formula; symmetry; case; method; remark; calculated band-gap energy [eV]; experiment
monoclinic BiLaK2Te4; #10; -; WC; -; 1.41; -
monoclinic K2H2SSe; #6; -; PBEsol; -; 2.88; -
CsNaCdO2; C2/m; -; LDA; -; 1.39; -
monoclinic Ta6C5; #12; (001) biaxial strain, ε = -1%; r2SCAN; -; 0.00; -
cubic HgRb2Te; #225; same cell size and shape as K2HgTe; DSH; -; 2.89; -
orthorhombic Na2RbF3; #71; -; CAM-B3LYP; -; 10.92; -
Cd2Hg2ZnSe5; Cm; +1.5% biaxial strain in the (001) plane, other dimensions held; PBEsol; -; 0.00; -
rhombohedral Ga4InAs4Sb; #160; -; HISS; -; 0.00; -
rhombohedral GaKSSe; #160; same cell size and shape as TlGaSSe; HISS; -; 0.00; -
orthorhombic Pt2CsFr3H4; #38; -; HSE06; -; 2.05; -
orthorhombic Al2GaNiRh2Ti3; #38; -; HSE06; -; 0.00; -
KTiF5; Immm; on the lattice of KZrF5; r2SCAN+D3(BJ)-ATM; -; 4.73; -
rhombohedral PtSSe; #166; under +5.4% shear between [1-100] and [0001]; rVV10; doubtful: the gap is so narrow that the bands may be crossed or inverted; 0.02; -
hexagonal Ga3NiPt2Zr3; #189; -; HSE06; -; 0.00; -
rock-salt InN; #225; uniaxial strain ε = -1% along [111]; PBEsol; -; 0.00; unstrained InN (P63mc): band gap 0.68 eV (300 K, direct)
cubic V2WZr; #225; -; HSE06; -; 0.00; -